Simulation summary

compound & case & method & remark & result \\
\hline
gas-phase reaction of Pt(CH2CHCH2)2 with SiH4 giving the oxidative-addition product PtH(CH2CHCH2)2(SiH3) & - & transition-state theory with Eckart tunneling on r2SCAN-D4//ωB97X-D3(BJ) & the same calculation in ωB97M-V missed its lab check on rates; may be far slower at low pressure & log10 of the rate constant in cm³ molecule⁻¹ s⁻¹ (100 °C, high-pressure limit) -17.7; log10 of the rate constant in cm³ molecule⁻¹ s⁻¹ (200 °C, high-pressure limit) -16.7; log10 of the rate constant in cm³ molecule⁻¹ s⁻¹ (300 °C, high-pressure limit) -16.0; log10 of the rate constant in cm³ molecule⁻¹ s⁻¹ (400 °C, high-pressure limit) -15.4 \\
gas-phase ligand exchange Rh(C2H4)2(acac) + SiH2Cl2 → Rh(C2H4)2Cl + SiH2ClOC(CH3)(CHC(CH3)(O)) & acac: acetylacetonate & transition-state theory with Eckart tunneling on r2SCAN-D4//ωB97X-D3(BJ) & not checked against measurements & log10 of the rate constant in cm³ molecule⁻¹ s⁻¹ (100 °C, high-pressure limit) -24.5; log10 of the rate constant in cm³ molecule⁻¹ s⁻¹ (200 °C, high-pressure limit) -22.5; log10 of the rate constant in cm³ molecule⁻¹ s⁻¹ (300 °C, high-pressure limit) -21.3; log10 of the rate constant in cm³ molecule⁻¹ s⁻¹ (400 °C, high-pressure limit) -20.3 \\
reaction of MoCl5 with HBr to form MoBrCl4 and HCl in the gas phase & - & transition-state theory with Eckart tunneling on PW6B95-D3(BJ)//ωB97X-D3(BJ) & the same calculation in ωB97M-V missed its lab check on rates & log10 of the rate constant in cm³ molecule⁻¹ s⁻¹ (100 °C, high-pressure limit) -15.9; log10 of the rate constant in cm³ molecule⁻¹ s⁻¹ (200 °C, high-pressure limit) -15.4; log10 of the rate constant in cm³ molecule⁻¹ s⁻¹ (300 °C, high-pressure limit) -15.1; log10 of the rate constant in cm³ molecule⁻¹ s⁻¹ (400 °C, high-pressure limit) -14.8 \\
the gas-phase protolysis SiH2INH2 + NH3 → SiH2(NH2)2 + HI & - & transition-state theory with Eckart tunneling on PW6B95-D3(BJ)//ωB97X-D3(BJ) & the same calculation in ωB97M-V missed its lab check on rates; a lower saddle may exist & log10 of the rate constant in cm³ molecule⁻¹ s⁻¹ (100 °C, high-pressure limit) -19.3; log10 of the rate constant in cm³ molecule⁻¹ s⁻¹ (200 °C, high-pressure limit) -18.1; log10 of the rate constant in cm³ molecule⁻¹ s⁻¹ (300 °C, high-pressure limit) -17.3; log10 of the rate constant in cm³ molecule⁻¹ s⁻¹ (400 °C, high-pressure limit) -16.8 \\
reaction of Ga(C2H5)3 with CH3CH2OH to form Ga(CH3CH2O)(C2H5)2 and C2H6 in the gas phase & - & transition-state theory with Eckart tunneling on ωB97M-V//ωB97X-D3(BJ) & this method missed its lab check on rates & log10 of the rate constant in cm³ molecule⁻¹ s⁻¹ (100 °C, high-pressure limit) -19.1; log10 of the rate constant in cm³ molecule⁻¹ s⁻¹ (200 °C, high-pressure limit) -18.4; log10 of the rate constant in cm³ molecule⁻¹ s⁻¹ (300 °C, high-pressure limit) -17.8; log10 of the rate constant in cm³ molecule⁻¹ s⁻¹ (400 °C, high-pressure limit) -17.4 \\
reaction of Ta(CH3)2Cl2F with HF to form Ta(CH3)Cl2F2 and CH4 in the gas phase & - & transition-state theory with Eckart tunneling on r2SCAN-D4//ωB97X-D3(BJ) & the same calculation in ωB97M-V missed its lab check on rates & log10 of the rate constant in cm³ molecule⁻¹ s⁻¹ (100 °C, high-pressure limit) -13.5; log10 of the rate constant in cm³ molecule⁻¹ s⁻¹ (200 °C, high-pressure limit) -13.5; log10 of the rate constant in cm³ molecule⁻¹ s⁻¹ (300 °C, high-pressure limit) -13.4; log10 of the rate constant in cm³ molecule⁻¹ s⁻¹ (400 °C, high-pressure limit) -13.4 \\
reaction of BI(CH3)2 with HI to form BI2CH3 and CH4 in the gas phase & - & transition-state theory with Eckart tunneling on PBE0-D3(BJ)//ωB97X-D3(BJ) & the same calculation in ωB97M-V missed its lab check on rates & log10 of the rate constant in cm³ molecule⁻¹ s⁻¹ (100 °C, high-pressure limit) -24.7; log10 of the rate constant in cm³ molecule⁻¹ s⁻¹ (200 °C, high-pressure limit) -22.4; log10 of the rate constant in cm³ molecule⁻¹ s⁻¹ (300 °C, high-pressure limit) -20.9; log10 of the rate constant in cm³ molecule⁻¹ s⁻¹ (400 °C, high-pressure limit) -19.8 \\
reaction of GeCl(OH)3 with H2O to form Ge(OH)4 and HCl in the gas phase & - & transition-state theory with Eckart tunneling on r2SCAN-D4//ωB97X-D3(BJ) & the same calculation in ωB97M-V missed its lab check on rates & log10 of the rate constant in cm³ molecule⁻¹ s⁻¹ (100 °C, high-pressure limit) -19.9; log10 of the rate constant in cm³ molecule⁻¹ s⁻¹ (200 °C, high-pressure limit) -18.8; log10 of the rate constant in cm³ molecule⁻¹ s⁻¹ (300 °C, high-pressure limit) -18.1; log10 of the rate constant in cm³ molecule⁻¹ s⁻¹ (400 °C, high-pressure limit) -17.6 \\
the gas-phase protolysis Rh(hfac)(CO)2 + HCl → RhCl(CO)2 + Hhfac & Hhfac: hexafluoroacetylacetone (enol), hfac: hexafluoroacetylacetonate & transition-state theory with Eckart tunneling on r2SCAN-D4//ωB97X-D3(BJ) & the same calculation in ωB97M-V missed its lab check on rates & log10 of the rate constant in cm³ molecule⁻¹ s⁻¹ (100 °C, high-pressure limit) -20.5; log10 of the rate constant in cm³ molecule⁻¹ s⁻¹ (200 °C, high-pressure limit) -18.8; log10 of the rate constant in cm³ molecule⁻¹ s⁻¹ (300 °C, high-pressure limit) -17.7; log10 of the rate constant in cm³ molecule⁻¹ s⁻¹ (400 °C, high-pressure limit) -16.9 \\
gas-phase ligand exchange Co(acac)2 + AlH(CH3)2 → CoH(acac) + Al(acac)(CH3)2 & acac: acetylacetonate & transition-state theory with Eckart tunneling on r2SCAN-D4//ωB97X-D3(BJ) & not checked against measurements; in ωB97M-V at 300 °C it's limited by collisions, so only an upper bound; overstated, as the saddle lies below the reactants & log10 of the rate constant in cm³ molecule⁻¹ s⁻¹ (100 °C, high-pressure limit) -9.5; log10 of the rate constant in cm³ molecule⁻¹ s⁻¹ (200 °C, high-pressure limit) -9.4; log10 of the rate constant in cm³ molecule⁻¹ s⁻¹ (300 °C, high-pressure limit) -9.4; log10 of the rate constant in cm³ molecule⁻¹ s⁻¹ (400 °C, high-pressure limit) -9.6 \\
gas-phase abstraction pathway from RhH(CO)4 + CF3 to Rh(CO)4 + CHF3 & - & transition-state theory with Eckart tunneling on PBE0-D3(BJ)//ωB97X-D3(BJ) & not checked against measurements; overstated, as the saddle lies below the reactants & log10 of the rate constant in cm³ molecule⁻¹ s⁻¹ (100 °C, high-pressure limit) -13.3; log10 of the rate constant in cm³ molecule⁻¹ s⁻¹ (200 °C, high-pressure limit) -13.4; log10 of the rate constant in cm³ molecule⁻¹ s⁻¹ (300 °C, high-pressure limit) -13.6; log10 of the rate constant in cm³ molecule⁻¹ s⁻¹ (400 °C, high-pressure limit) -13.6 \\
ligand-exchange pathway from GeH2Cl2 + SiH4 to GeH3Cl + SiH3Cl in the gas phase & - & transition-state theory with Eckart tunneling on CCSD(T)//ωB97X-D3(BJ) & not checked against measurements; its basis overbinds saddles with such heavy atoms, so the barrier is probably too low & log10 of the rate constant in cm³ molecule⁻¹ s⁻¹ (100 °C, high-pressure limit) -36.9; log10 of the rate constant in cm³ molecule⁻¹ s⁻¹ (200 °C, high-pressure limit) -31.8; log10 of the rate constant in cm³ molecule⁻¹ s⁻¹ (300 °C, high-pressure limit) -28.4; log10 of the rate constant in cm³ molecule⁻¹ s⁻¹ (400 °C, high-pressure limit) -26.0 \\
reaction of GeH4 with CH3CH(CH3)OH to form GeH3OCH(CH3)2 and H2 in the gas phase & - & transition-state theory with Eckart tunneling on ωB97M-V//ωB97X-D3(BJ) & this method missed its lab check on rates & log10 of the rate constant in cm³ molecule⁻¹ s⁻¹ (100 °C, high-pressure limit) -37.9; log10 of the rate constant in cm³ molecule⁻¹ s⁻¹ (200 °C, high-pressure limit) -32.8; log10 of the rate constant in cm³ molecule⁻¹ s⁻¹ (300 °C, high-pressure limit) -29.4; log10 of the rate constant in cm³ molecule⁻¹ s⁻¹ (400 °C, high-pressure limit) -27.0 \\
gas-phase ligand exchange Cu(hfac)(cod) + AlH3 → CuH(cod) + AlH2(hfac) & cod: 1,5-cyclooctadiene, hfac: hexafluoroacetylacetonate & transition-state theory with Eckart tunneling on r2SCAN-D4//ωB97X-D3(BJ) & not checked against measurements; in ωB97M-V at 300 °C it's limited by collisions, so only an upper bound; overstated, as the saddle lies below the reactants & log10 of the rate constant in cm³ molecule⁻¹ s⁻¹ (100 °C, high-pressure limit) -9.4; log10 of the rate constant in cm³ molecule⁻¹ s⁻¹ (200 °C, high-pressure limit) -9.3; log10 of the rate constant in cm³ molecule⁻¹ s⁻¹ (300 °C, high-pressure limit) -9.3; log10 of the rate constant in cm³ molecule⁻¹ s⁻¹ (400 °C, high-pressure limit) -9.3 \\
gas-phase abstraction reaction Ru(C4H6)(PhEt) + Br → Ru(cyclo[C(CHCH3)CHCHCHCHCH])(CH2CHCHCH2) + HBr & PhEt: ethylbenzene & transition-state theory with Eckart tunneling on PBE0-D3(BJ)//ωB97X-D3(BJ) & not checked against measurements; the pair may be trapped as a complex & log10 of the rate constant in cm³ molecule⁻¹ s⁻¹ (100 °C, high-pressure limit) -9.6; log10 of the rate constant in cm³ molecule⁻¹ s⁻¹ (200 °C, high-pressure limit) -9.5; log10 of the rate constant in cm³ molecule⁻¹ s⁻¹ (300 °C, high-pressure limit) -9.6; log10 of the rate constant in cm³ molecule⁻¹ s⁻¹ (400 °C, high-pressure limit) -9.7 \\
reaction of TiBr4 with CH3CH2OH to form Ti(CH3CH2O)Br3 and HBr in the gas phase & - & transition-state theory with Eckart tunneling on PW6B95-D3(BJ)//ωB97X-D3(BJ) & the same calculation in ωB97M-V missed its lab check on rates & log10 of the rate constant in cm³ molecule⁻¹ s⁻¹ (100 °C, high-pressure limit) -16.9; log10 of the rate constant in cm³ molecule⁻¹ s⁻¹ (200 °C, high-pressure limit) -16.3; log10 of the rate constant in cm³ molecule⁻¹ s⁻¹ (300 °C, high-pressure limit) -15.9; log10 of the rate constant in cm³ molecule⁻¹ s⁻¹ (400 °C, high-pressure limit) -15.6 \\
gas-phase abstraction pathway from Si(CH3)4 + NH2 to Si(CH2)(CH3)3 + NH3 & - & transition-state theory with Eckart tunneling on PBE0-D3(BJ)//ωB97X-D3(BJ) & - & log10 of the rate constant in cm³ molecule⁻¹ s⁻¹ (100 °C, high-pressure limit) -14.3; log10 of the rate constant in cm³ molecule⁻¹ s⁻¹ (200 °C, high-pressure limit) -13.9; log10 of the rate constant in cm³ molecule⁻¹ s⁻¹ (300 °C, high-pressure limit) -13.7; log10 of the rate constant in cm³ molecule⁻¹ s⁻¹ (400 °C, high-pressure limit) -13.4 \\
gas-phase abstraction pathway from Ta(CH3)3Cl2 + OH to Ta(CH2)(CH3)2Cl2 + H2O & - & transition-state theory with Eckart tunneling on ωB97M-V//ωB97X-D3(BJ) & not checked against measurements; overstated, as the saddle lies below the reactants; the pair may be trapped as a complex & log10 of the rate constant in cm³ molecule⁻¹ s⁻¹ (100 °C, high-pressure limit) -9.6; log10 of the rate constant in cm³ molecule⁻¹ s⁻¹ (200 °C, high-pressure limit) -10.1; log10 of the rate constant in cm³ molecule⁻¹ s⁻¹ (300 °C, high-pressure limit) -10.5; log10 of the rate constant in cm³ molecule⁻¹ s⁻¹ (400 °C, high-pressure limit) -10.7 \\
gas-phase ligand exchange Mo(CH2CHCH2)Cp(CO)2 + Al(C2H5)3 → Mo(C2H5)Cp(CO)2 + Al(CH2CHCH2)(C2H5)2 & - & transition-state theory with Eckart tunneling on PBE0-D3(BJ)//ωB97X-D3(BJ) & not checked against measurements & log10 of the rate constant in cm³ molecule⁻¹ s⁻¹ (100 °C, high-pressure limit) -31.3; log10 of the rate constant in cm³ molecule⁻¹ s⁻¹ (200 °C, high-pressure limit) -28.1; log10 of the rate constant in cm³ molecule⁻¹ s⁻¹ (300 °C, high-pressure limit) -25.9; log10 of the rate constant in cm³ molecule⁻¹ s⁻¹ (400 °C, high-pressure limit) -24.4 \\
reaction of RuCl4 with HCOOH to form Ru(HCOO)Cl3 and HCl in the gas phase & - & transition-state theory with Eckart tunneling on CCSD(T)//ωB97X-D3(BJ) & the same calculation in ωB97M-V missed its lab check on rates; a ground state's spin is unsure; needs a change of spin, so may be far slower; another path, which needs no crossing of spins, may set the rate; its basis overbinds saddles with such heavy atoms, so the barrier is probably too low & log10 of the rate constant in cm³ molecule⁻¹ s⁻¹ (100 °C, triplet path, high-pressure limit) -16.7; log10 of the rate constant in cm³ molecule⁻¹ s⁻¹ (200 °C, triplet path, high-pressure limit) -16.1; log10 of the rate constant in cm³ molecule⁻¹ s⁻¹ (300 °C, triplet path, high-pressure limit) -15.6; log10 of the rate constant in cm³ molecule⁻¹ s⁻¹ (400 °C, triplet path, high-pressure limit) -15.2 \\
gas-phase reaction of RhCl(CO)2 with H2S giving the oxidative-addition product RhH(SH)Cl(CO)2 & - & transition-state theory with Eckart tunneling on ωB97M-V//ωB97X-D3(BJ) & this method missed its lab check on rates; overstated, as the saddle lies below the reactants; may be far slower at low pressure & log10 of the rate constant in cm³ molecule⁻¹ s⁻¹ (100 °C, high-pressure limit) -10.7; log10 of the rate constant in cm³ molecule⁻¹ s⁻¹ (200 °C, high-pressure limit) -11.3; log10 of the rate constant in cm³ molecule⁻¹ s⁻¹ (300 °C, high-pressure limit) -11.7; log10 of the rate constant in cm³ molecule⁻¹ s⁻¹ (400 °C, high-pressure limit) -12.0 \\
gas-phase protolysis Ni(EtCp)2 + HCOOH → Ni(EtCp)(HCOO) + EtCpH & EtCpH: 1-ethylcyclopentadiene & transition-state theory with Eckart tunneling on r2SCAN-D4//ωB97X-D3(BJ) & the same calculation in ωB97M-V missed its lab check on rates & log10 of the rate constant in cm³ molecule⁻¹ s⁻¹ (100 °C, high-pressure limit) -20.9; log10 of the rate constant in cm³ molecule⁻¹ s⁻¹ (200 °C, high-pressure limit) -19.6; log10 of the rate constant in cm³ molecule⁻¹ s⁻¹ (300 °C, high-pressure limit) -18.8; log10 of the rate constant in cm³ molecule⁻¹ s⁻¹ (400 °C, high-pressure limit) -18.2 \\
gas-phase reaction Ru(EtCp)(dmpd) + Si(NH2)4 → Ru(dmpd)(NH2) + Si(NH2)3(cyclo[C(CH2CH3)CHCHCHCH]) & second reactant: a molecular model of an amino group; surface modeled: silicon nitride; dmpd: 2,4-dimethylpentadienyl & transition-state theory with Eckart tunneling on ωB97M-V//ωB97X-D3(BJ) & not checked against measurements; another of the model's groups binds in the highest saddle, which may lie too low; a lower saddle may exist & log10 of the rate constant in cm³ molecule⁻¹ s⁻¹ (100 °C, high-pressure limit) -50.5; log10 of the rate constant in cm³ molecule⁻¹ s⁻¹ (200 °C, high-pressure limit) -41.9; log10 of the rate constant in cm³ molecule⁻¹ s⁻¹ (300 °C, high-pressure limit) -37.5; log10 of the rate constant in cm³ molecule⁻¹ s⁻¹ (400 °C, high-pressure limit) -34.4 \\
gas-phase abstraction Mo((CH3)3CN)2(N(CH3)2)2 + OH → Mo(CH3C(CH2)(CH3)N)((CH3)3CN)(N(CH3)2)2 + H2O & - & transition-state theory with Eckart tunneling on r2SCAN-D4//ωB97X-D3(BJ) & not checked against measurements; overstated, as the saddle lies below the reactants & log10 of the rate constant in cm³ molecule⁻¹ s⁻¹ (100 °C, high-pressure limit) -9.3; log10 of the rate constant in cm³ molecule⁻¹ s⁻¹ (200 °C, high-pressure limit) -9.8; log10 of the rate constant in cm³ molecule⁻¹ s⁻¹ (300 °C, high-pressure limit) -10.4; log10 of the rate constant in cm³ molecule⁻¹ s⁻¹ (400 °C, high-pressure limit) -10.8 \\
reaction of MoO(OH)Cl3 with H2O to form MoO(OH)2Cl2 and HCl in the gas phase & - & transition-state theory with Eckart tunneling on r2SCAN-D4//ωB97X-D3(BJ) & the same calculation in ωB97M-V missed its lab check on rates & log10 of the rate constant in cm³ molecule⁻¹ s⁻¹ (100 °C, high-pressure limit) -13.0; log10 of the rate constant in cm³ molecule⁻¹ s⁻¹ (200 °C, high-pressure limit) -13.3; log10 of the rate constant in cm³ molecule⁻¹ s⁻¹ (300 °C, high-pressure limit) -13.4; log10 of the rate constant in cm³ molecule⁻¹ s⁻¹ (400 °C, high-pressure limit) -13.4 \\
gas-phase reaction of RhCl(PF3) with HF giving the oxidative-addition product RhHClF(PF3) & - & transition-state theory with Eckart tunneling on ωB97M-V//ωB97X-D3(BJ) & this method missed its lab check on rates; needs a change of spin, so may be far slower; another path, which needs no crossing of spins, may set the rate; may be far slower at low pressure & log10 of the rate constant in cm³ molecule⁻¹ s⁻¹ (100 °C, singlet path, high-pressure limit) -18.3; log10 of the rate constant in cm³ molecule⁻¹ s⁻¹ (200 °C, singlet path, high-pressure limit) -17.3; log10 of the rate constant in cm³ molecule⁻¹ s⁻¹ (300 °C, singlet path, high-pressure limit) -16.6; log10 of the rate constant in cm³ molecule⁻¹ s⁻¹ (400 °C, singlet path, high-pressure limit) -16.0 \\
CpMo(CO)2(allyl)(g) + SiCl4(g) → CpMoCl(CO)2(g) + SiCl3CH2CHCH2(g) & - & transition-state theory with Eckart tunneling on r2SCAN-D4//ωB97X-D3(BJ) & not checked against measurements; part of the path wasn't followed, so the barrier may be higher & log10 of the rate constant in cm³ molecule⁻¹ s⁻¹ (100 °C, high-pressure limit) -38.9; log10 of the rate constant in cm³ molecule⁻¹ s⁻¹ (200 °C, high-pressure limit) -34.0; log10 of the rate constant in cm³ molecule⁻¹ s⁻¹ (300 °C, high-pressure limit) -30.8; log10 of the rate constant in cm³ molecule⁻¹ s⁻¹ (400 °C, high-pressure limit) -28.5 \\
gas-phase silylation reaction ZnCl2 + Si2Cl6 → Zn(SiCl3)Cl + SiCl4 & - & transition-state theory with Eckart tunneling on PBE0-D3(BJ)//ωB97X-D3(BJ) & not checked against measurements & log10 of the rate constant in cm³ molecule⁻¹ s⁻¹ (100 °C, high-pressure limit) -34.2; log10 of the rate constant in cm³ molecule⁻¹ s⁻¹ (200 °C, high-pressure limit) -29.9; log10 of the rate constant in cm³ molecule⁻¹ s⁻¹ (300 °C, high-pressure limit) -27.1; log10 of the rate constant in cm³ molecule⁻¹ s⁻¹ (400 °C, high-pressure limit) -25.1 \\
gas-phase silylation Ir(acac)(cod) + SiHCl3 → Ir(SiCl3)(cod) + Hacac & Hacac: acetylacetone (enol), acac: acetylacetonate, cod: 1,5-cyclooctadiene & transition-state theory with Eckart tunneling on r2SCAN-D4//ωB97X-D3(BJ) & not checked against measurements & log10 of the rate constant in cm³ molecule⁻¹ s⁻¹ (100 °C, high-pressure limit) -20.9; log10 of the rate constant in cm³ molecule⁻¹ s⁻¹ (200 °C, high-pressure limit) -18.5; log10 of the rate constant in cm³ molecule⁻¹ s⁻¹ (300 °C, high-pressure limit) -17.8; log10 of the rate constant in cm³ molecule⁻¹ s⁻¹ (400 °C, high-pressure limit) -17.6 \\
the gas-phase addition RuOF4 + HBr → Ru(OH)BrF4 & - & transition-state theory with Eckart tunneling on r2SCAN-D4//ωB97X-D3(BJ) & not checked against measurements; spin-contaminated; part of the path wasn't followed, so the barrier may be higher; needs a change of spin, so may be far slower; another path, which needs no crossing of spins, may set the rate; a far lower saddle may exist; may be far slower at low pressure & log10 of the rate constant in cm³ molecule⁻¹ s⁻¹ (100 °C, triplet path, high-pressure limit) -22.3; log10 of the rate constant in cm³ molecule⁻¹ s⁻¹ (200 °C, triplet path, high-pressure limit) -20.2; log10 of the rate constant in cm³ molecule⁻¹ s⁻¹ (300 °C, triplet path, high-pressure limit) -18.7; log10 of the rate constant in cm³ molecule⁻¹ s⁻¹ (400 °C, triplet path, high-pressure limit) -17.6 \\
the gas-phase abstraction Ni(tmeda)Cl2 + NH2 → Ni(CH3N(CH3)CH2CHN(CH3)CH3)Cl2 + NH3 & tmeda: tetramethylethylenediamine & transition-state theory with Eckart tunneling on PBE0-D3(BJ)//ωB97X-D3(BJ) & not checked against measurements; spin-contaminated & log10 of the rate constant in cm³ molecule⁻¹ s⁻¹ (100 °C, high-pressure limit) -24.6; log10 of the rate constant in cm³ molecule⁻¹ s⁻¹ (200 °C, high-pressure limit) -22.4; log10 of the rate constant in cm³ molecule⁻¹ s⁻¹ (300 °C, high-pressure limit) -20.9; log10 of the rate constant in cm³ molecule⁻¹ s⁻¹ (400 °C, high-pressure limit) -19.9 \\
gas-phase protolysis MoHCp2F + HF → MoCp2F2 + H2 & - & transition-state theory with Eckart tunneling on PW6B95-D3(BJ)//ωB97X-D3(BJ) & the same calculation in ωB97M-V missed its lab check on rates & log10 of the rate constant in cm³ molecule⁻¹ s⁻¹ (100 °C, high-pressure limit) -35.9; log10 of the rate constant in cm³ molecule⁻¹ s⁻¹ (200 °C, high-pressure limit) -30.9; log10 of the rate constant in cm³ molecule⁻¹ s⁻¹ (300 °C, high-pressure limit) -27.7; log10 of the rate constant in cm³ molecule⁻¹ s⁻¹ (400 °C, high-pressure limit) -25.4 \\